Within r2SCAN with semicore states, a-InGaZnO (In:Ga:Zn = 5:1:6) (defect-free) (remark: such values missed their lab check, which had only other elements; a learned potential made the glass) is found to have a ¹¹⁵In NMR quadrupolar coupling C_Q (mean absolute value, averaged over 4 melt-quench models) of 217 MHz, a mean absolute ¹¹⁵In quadrupolar coupling constant C_Q (minimum of 4 quenched samples) of 199 MHz, an average absolute indium-115 quadrupole coupling constant C_Q (largest of 4 quenched samples) of 240 MHz and a scatter (1σ) of the mean size of the quadrupole coupling C_Q of ¹¹⁵In (over 4 quenched samples) of 19 MHz. amorphous InGaZnO4 of low density (4.75 g/cm³) (defect-free) was studied in r2SCAN with semicore states (remark: such values missed their lab check, which had only other elements; a learned potential made the glass), where its ¹¹⁵In NMR quadrupolar coupling C_Q (mean absolute value, averaged over 8 melt-quench models) equals 244 MHz, its mean absolute ¹¹⁵In quadrupolar coupling constant C_Q (minimum of 8 quenched samples) equals 206 MHz, its average absolute indium-115 quadrupole coupling constant C_Q (largest of 8 quenched samples) equals 293 MHz and its scatter (1σ) of the mean size of the quadrupole coupling C_Q of ¹¹⁵In (over 8 quenched samples) equals 26 MHz. Within HSE06 on r2SCAN geometries, the 36 In atoms in a-InGaZnO (In:Ga:Zn = 2:1:1) (defect-free, quenched sample 2) (remark: such values missed their lab check, which had only other elements; a learned potential made the glass) is found to have a mean absolute ¹¹⁵In quadrupolar coupling constant C_Q over all sites of 205 MHz, a mean absolute ¹¹⁵In C_Q of the 16 InO5 sites of 216 MHz and a mean absolute ¹¹⁵In C_Q of the 18 InO6 sites of 193 MHz. The 60 In atoms in a-InGaZnO (In:Ga:Zn = 10:1:1) (defect-free, quenched sample 3) was studied in r2SCAN with semicore states (remark: such values missed their lab check, which had only other elements; a learned potential made the glass), where its mean absolute ¹¹⁵In quadrupolar coupling constant C_Q over all sites equals 214 MHz, its mean absolute ¹¹⁵In C_Q of the 4 InO4 sites equals 238 MHz, its mean absolute ¹¹⁵In C_Q of the 22 InO5 sites equals 232 MHz, its mean absolute ¹¹⁵In C_Q of the 31 InO6 sites equals 198 MHz and its mean absolute ¹¹⁵In C_Q of the 3 InO7 sites equals 205 MHz. Within HSE06 on r2SCAN geometries, the 18 In atoms in amorphous In-Ga-Zn oxide (In:Ga:Zn = 1:1:2) (defect-free, quenched sample 6) (remark: such values missed their lab check, which had only other elements; a learned potential made the glass) is found to have a mean absolute ¹¹⁵In quadrupolar coupling constant C_Q over all sites of 210 MHz, a mean absolute ¹¹⁵In C_Q of the 8 InO5 sites of 234 MHz and a mean absolute ¹¹⁵In C_Q of the 10 InO6 sites of 192 MHz. amorphous In-Ga oxide (In:Ga = 1:1) (defect-free) was studied in LAK on r2SCAN geometries (remark: such values missed their lab check, which had only other elements; a learned potential made the glass), where its ¹¹⁵In NMR quadrupolar coupling C_Q (mean absolute value, averaged over 4 melt-quench models) equals 213 MHz, its mean absolute ¹¹⁵In quadrupolar coupling constant C_Q (minimum of 4 quenched samples) equals 210 MHz, its average absolute indium-115 quadrupole coupling constant C_Q (largest of 4 quenched samples) equals 217 MHz and its scatter (1σ) of the mean size of the quadrupole coupling C_Q of ¹¹⁵In (over 4 quenched samples) equals 3 MHz. The 12 In atoms in a-InGaZnO (In:Ga:Zn = 1:4:1) (defect-free, quenched sample 1) was studied in HSE06 on r2SCAN geometries (remark: such values missed their lab check, which had only other elements; a learned potential made the glass), where its mean absolute ¹¹⁵In quadrupolar coupling constant C_Q over all sites equals 233 MHz, its mean absolute ¹¹⁵In C_Q of the 7 InO5 sites equals 239 MHz and its mean absolute ¹¹⁵In C_Q of the 5 InO6 sites equals 225 MHz. Within r²SCAN, the 12 In atoms in a-InGaZnO (In:Ga:Zn = 1:3:2) (defect-free, quenched sample 2) (remark: such values missed their lab check, which had only other elements; a learned potential made the glass) is found to have a mean absolute ¹¹⁵In quadrupolar coupling constant C_Q over all sites of 208 MHz, a mean absolute ¹¹⁵In C_Q of the 6 InO5 sites of 221 MHz and a mean absolute ¹¹⁵In C_Q of the 6 InO6 sites of 194 MHz. Within HSE06 on r2SCAN geometries, the 36 In atoms in a-InGaZnO (In:Ga:Zn = 3:2:1) (defect-free, quenched sample 1) (remark: such values missed their lab check, which had only other elements; a learned potential made the glass) is found to have a mean absolute ¹¹⁵In quadrupolar coupling constant C_Q over all sites of 219 MHz, a mean absolute ¹¹⁵In C_Q of the 17 InO5 sites of 249 MHz and a mean absolute ¹¹⁵In C_Q of the 19 InO6 sites of 193 MHz. The 28 In atoms in a-InGaZnO (In:Ga:Zn = 2:2:1) (defect-free, quenched sample 4) was studied in r²SCAN (remark: such values missed their lab check, which had only other elements; a learned potential made the glass), where its mean absolute ¹¹⁵In quadrupolar coupling constant C_Q over all sites equals 229 MHz, its mean absolute ¹¹⁵In C_Q of the 14 InO5 sites equals 221 MHz and its mean absolute ¹¹⁵In C_Q of the 12 InO6 sites equals 228 MHz. The 7 In atoms in a-InGaZnO (In:Ga:Zn = 1:3:6) (defect-free, quenched sample 2) was studied in r²SCAN (remark: such values missed their lab check, which had only other elements; a learned potential made the glass), where its mean absolute ¹¹⁵In quadrupolar coupling constant C_Q over all sites equals 188 MHz, its mean absolute ¹¹⁵In C_Q of the 3 InO5 sites equals 192 MHz and its mean absolute ¹¹⁵In C_Q of the 4 InO6 sites equals 185 MHz. Within r²SCAN, the 54 In atoms in amorphous oxide of In and Ga in the atomic ratio 3:1 (defect-free, quenched sample 2) (remark: such values missed their lab check, which had only other elements; a learned potential made the glass) is found to have a mean absolute ¹¹⁵In quadrupolar coupling constant C_Q over all sites of 219 MHz, a mean absolute ¹¹⁵In C_Q of the 20 InO5 sites of 236 MHz and a mean absolute ¹¹⁵In C_Q of the 31 InO6 sites of 199 MHz.